Q: What does r2SCAN give for Sc2In2AlN5 (space group R-3m) (at 1.5 GPa)?
A: The lowest ω_opt(Γ) (< 0 if imaginary) is 97.81 cm-1, the average κL at 300 K is 8.629 W/(m K), the phonon thermal conductivity perpendicular to the c-axis at 300 K is 9.599 W/(m K), the κL along the c axis at 300 K is 6.689 W/(m K) and the mean phonon thermal conductivity κph at 300 K, excluding phonon-isotope scattering is 8.637 W/(m K).

Task: estimate the rMS-RPBEl result for Nb3N (space group P-6m2).
Answer: average volume per atom 15 Å3/atom

Q: What does PBEsol give for AgGeP2 (space group I-42d)?
A: The formation enthalpy is 0.1 eV/atom.

Task: estimate the PBEsol+DMFT result for B19 TiPd (space group Pmma).
Answer: largest long-lived d-shell local moment in the paramagnetic state 0.309 Bohr magnetons, maximum equal-time d-shell moment 1.676 Bohr magnetons and mass enhancement factor 1.276